1. zinc-blende GeSi in F-43m, interstitial O, ordered model, neutral: HSE06 (remark: from a small supercell, whose images affect the defect strongly; rough, as an atom is too loosely held to be harmonic) stretching force constant between O and Si (the nearest Si) 29.8 eV/Å², stretching force constant between O and Ge (the nearest Ge) 19.4 eV/Å², stretching force constant between O and Ge (the 2nd nearest Ge) 1.6 eV/Å², stretching force constant between O and Si (the 2nd nearest Si) 1.1 eV/Å², stretching force constant between O and Si (the 3rd nearest Si) 1.0 eV/Å²